oxygen incorporated at one Al lattice site 4.0 Å beneath the Al₃Ti(110) surface (Al-terminated), optimized geometry has O off its nominal site
functional: rev-vdW-DF2
remark: this method missed its lab check on pure metals
substitution energy ΔE_sub (O reservoir: H₂O gas minus H₂, Al reservoir: solid Al): 0.69 eV